{"formula": "S₂Ta", "sg": "No. 166", "xc": "vdW-DF3-opt1", "lowest zone-centre optic mode frequency (negative when imaginary) [cm-1]": 221.2}
{"formula": "Bi₂MgRb₂Sr", "sg": "No. 115", "case": "keeping the Cs₂SrMgBi₂ lattice", "xc": "PBE0", "lowest zone-centre optic mode frequency (negative when imaginary) [cm-1]": 41.29}
{"formula": "CsFe₂O₄Rb₃", "sg": "No. 38", "xc": "PBEsol", "lowest zone-centre optic mode frequency (negative when imaginary) [cm-1]": -167.9}
{"formula": "Al₂GaN₄Sc", "sg": "No. 65", "xc": "r²SCAN", "lowest zone-centre optic mode frequency (negative when imaginary) [cm-1]": 183.6}
{"formula": "Zr4PtCu", "sg": "Cmmm", "xc": "PBEsol", "lowest zone-centre optic mode frequency (negative when imaginary) [cm-1]": 48.48}
{"formula": "LuPd₂Sb₂Zr", "sg": "No. 164", "case": "keeping the LaZrPd₂Sb₂ lattice", "xc": "MACE-MPA-0 (machine-learned potential)", "lowest zone-centre optic mode frequency (negative when imaginary) [cm-1]": 31.73}
{"formula": "SnGeSeTe", "sg": "P21/m", "case": "+1% uniaxial strain along [010]", "xc": "LDA", "lowest zone-centre optic mode frequency (negative when imaginary) [cm-1]": 31.08}
{"formula": "AuInS₂", "sg": "No. 115", "xc": "SOGGA", "lowest zone-centre optic mode frequency (negative when imaginary) [cm-1]": -32.80}
{"formula": "BaYB2O6", "sg": "R-3", "xc": "SevenNet-0 (machine-learned potential)", "lowest zone-centre optic mode frequency (negative when imaginary) [cm-1]": 58.96}
{"formula": "wurtzite CdS", "sg": "No. 186", "xc": "HSE06", "lowest zone-centre optic mode frequency (negative when imaginary) [cm-1]": 45.75}
{"formula": "CaO₃Si", "sg": "No. 74", "xc": "PBEsol", "lowest zone-centre optic mode frequency (negative when imaginary) [cm-1]": 31.18}
{"formula": "Sn₂TbZn", "sg": "No. 129", "xc": "SevenNet-0 (machine-learned potential)", "lowest zone-centre optic mode frequency (negative when imaginary) [cm-1]": 26.60}
{"formula": "Mn₂Sb₂Sr", "sg": "No. 164", "xc": "SevenNet-l3i5 (machine-learned potential)", "remark": "not the ground state", "lowest zone-centre optic mode frequency (negative when imaginary) [cm-1]": 49.99}
{"formula": "AlPt₃", "sg": "No. 221", "xc": "PET-OMAD-S (machine-learned potential)", "lowest zone-centre optic mode frequency (negative when imaginary) [cm-1]": 108.5}
{"formula": "Au₃Ca₂Si", "sg": "No. 166", "xc": "MACE-MPA-0 (machine-learned potential)", "lowest zone-centre optic mode frequency (negative when imaginary) [cm-1]": 25.74}
{"formula": "GeLa₂MgO₆", "sg": "No. 148", "xc": "r2SCAN+D3(BJ)", "lowest zone-centre optic mode frequency (negative when imaginary) [cm-1]": 42.95, "average high-frequency dielectric constant": 4.386, "n∞ (orientational average)": 2.094, "birefringence Δn (ne − no)": -0.039}
{"formula": "AlCuTa", "sg": "No. 74", "xc": "PBEsol", "lowest zone-centre optic mode frequency (negative when imaginary) [cm-1]": 113.3}
{"formula": "L10 AuCu", "sg": "No. 123", "case": "uniaxial strain ε = -1.6% along [001]", "xc": "HSE06", "lowest zone-centre optic mode frequency (negative when imaginary) [cm-1]": 134.7}
{"formula": "InGaAl2N4", "sg": "P-42m", "xc": "r²SCAN", "lowest zone-centre optic mode frequency (negative when imaginary) [cm-1]": 153.6, "average κL at 300 K [W/m·K]": 91.37, "phonon thermal conductivity perpendicular to the c-axis at 300 K [W/m·K]": 99.47, "c-axis lattice thermal conductivity at 300 K [W/m·K]": 75.18, "isotopically pure lattice thermal conductivity κ_pure at 300 K, averaged over x, y and z [W/m·K]": 93.26}
{"formula": "CCdN₂", "sg": "No. 166", "case": "+1% biaxial strain in (0001), no Poisson relaxation", "xc": "r²SCAN", "lowest zone-centre optic mode frequency (negative when imaginary) [cm-1]": 183.3, "average high-frequency dielectric constant": 4.130, "n∞ (orientational average)": 2.032, "birefringence Δn (ne − no)": 0.642}
{"formula": "B₂CoMn₃", "sg": "No. 42", "xc": "MACE-MPA-0 (machine-learned potential)", "lowest zone-centre optic mode frequency (negative when imaginary) [cm-1]": 165.2}
{"formula": "α-Ga₂O₃", "sg": "No. 167", "xc": "r²SCAN", "lowest zone-centre optic mode frequency (negative when imaginary) [cm-1]": 157.8, "average κL at 300 K [W/m·K]": 15.12, "phonon thermal conductivity perpendicular to the c-axis at 300 K [W/m·K]": 14.23, "c-axis lattice thermal conductivity at 300 K [W/m·K]": 16.91, "isotopically pure lattice thermal conductivity κ_pure at 300 K, averaged over x, y and z [W/m·K]": 15.24, "measured": "Ga2O3 (β, C2/m): thermal conductivity 21 W/(m K)"}
{"formula": "V3Al", "sg": "P4/mmm", "case": "-2.4% biaxial strain in the (100) plane", "xc": "MACE-MPA-0 (machine-learned potential)", "lowest zone-centre optic mode frequency (negative when imaginary) [cm-1]": 144.1}
{"formula": "Cl₆Li₂RbY", "sg": "No. 148", "case": "external pressure of 2 GPa", "xc": "r²SCAN", "lowest zone-centre optic mode frequency (negative when imaginary) [cm-1]": 54.00, "average high-frequency dielectric constant": 2.548, "n∞ (orientational average)": 1.596, "birefringence Δn (ne − no)": -0.081}